Simulation summary

Cu<sub>2</sub>SeTe (P-6m2), [0001] axis strained uniaxially by +0.8% by DFT (r2SCAN) -> volume per atom 18.8 Å^3/atom
Ta<sub>3</sub>Mo<sub>4</sub> (C2/m) by DFT (r2SCAN) -> volume per atom 16.6 Å^3/atom